Simulation summary

V2Si2O7 (P-1, No. 2), double counting: following, bands: pbesol, kelvin: 600 / PBEsol+DMFT at 600 K / DMFT fractional weight of one magnetic ion species in the states at the poorer gap edge 89 %
Ti2O3 (dititanium trioxide) (I-42d, No. 122), double counting: following, bands: r2scan, kelvin: 600 / r²SCAN+DMFT at 600 K / DMFT fractional weight of one magnetic ion species in the states at the poorer gap edge 92 %
Ni2ScO3 (P21/m), double counting: following, bands: r2scan, kelvin: 600 / r²SCAN+DMFT at 600 K / DMFT fractional weight of one magnetic ion species in the states at the poorer gap edge 0.00 %
nickel aluminum oxide (NiAlO2) (C222, No. 21), double counting: following, bands: r2scan, kelvin: 600 / r²SCAN+DMFT at 600 K / DMFT fractional weight of one magnetic ion species in the states at the poorer gap edge 0.00 %
calcium iron oxide (CaFeO2) (I41/amd, No. 141) / PBEsol+DMFT at 600 K / DMFT fractional weight of one magnetic ion species in the states at the poorer gap edge 75 %
titanite-type MnSi2O5 / PBEsol+DMFT at 600 K / DMFT fractional weight of one magnetic ion species in the states at the poorer gap edge 0.00 %
lutetium nickel oxide (LuNiO2) (P63/mcm, No. 193), double counting: following, bands: pbesol, kelvin: 600 / PBEsol+DMFT at 600 K / DMFT fractional weight of one magnetic ion species in the states at the poorer gap edge 75 %
barium ruthenium tantalum oxide (Ba2RuTaO6) (Fm-3m, No. 225), double counting: following, bands: pbesol, kelvin: 600 / PBEsol+DMFT at 600 K / DMFT fractional weight of one magnetic ion species in the states at the poorer gap edge 76 %
Mn4AlF15 (C2/c), double counting: following, bands: r2scan, kelvin: 600 / r²SCAN+DMFT at 600 K / DMFT fractional weight of one magnetic ion species in the states at the poorer gap edge 82 %
alpha-diiron trioxide / PBEsol+DMFT at 600 K / DMFT fractional weight of one magnetic ion species in the states at the poorer gap edge 40 %
V2SiO4 (Pnma, No. 62) / PBEsol+DMFT at 600 K / DMFT fractional weight of one magnetic ion species in the states at the poorer gap edge 0.00 %